We ran r2SCAN on orthorhombic Li2Ba2Se3 (space group Pnma) (without spin polarization) and found that its V/N is 26.8 A^3/atom.

We ran r²SCAN+rVV10 on triclinic Sc2SiTe5 (space group P1) and found that its V/N is 31.0 A^3/atom.

We ran r2SCAN on monoclinic ScHf3N5 (space group Cm) and found that its V/N is 12.9 A^3/atom.

We ran r²SCAN+rVV10 on rhombohedral CoAuSe2 (space group R-3m) (without spin polarization) and found that its V/N is 19.4 A^3/atom.

When trigonal Al6Ta2WO9 (space group P321) is calculated with r2SCAN, the V/N is 10.0 A^3/atom.

When trigonal CaFeAlGe2 (space group P3m1) is calculated with r2SCAN, the V/N is 20.9 A^3/atom.

We ran r2SCAN on orthorhombic Mn3Zn (space group Cmcm) and found that its V/N is 14.5 A^3/atom.

We ran r2SCAN on Rb2SrBeH6 (space group Pmc21) and found that its V/N is 17.1 A^3/atom.

When monoclinic In3P2 (space group Cm) (without spin polarization) is calculated with r²SCAN+rVV10, the V/N is 25.8 A^3/atom.

When trigonal BaWCu2 (space group P-3m1) is calculated with r2SCAN, the V/N is 23.8 A^3/atom.

When tetragonal LiSrCuO2 (space group P4122) is calculated with r2SCAN, the V/N is 13.5 A^3/atom.

We ran r2SCAN on ZnTaN2 (space group P3m1) and found that its V/N is 11.3 A^3/atom.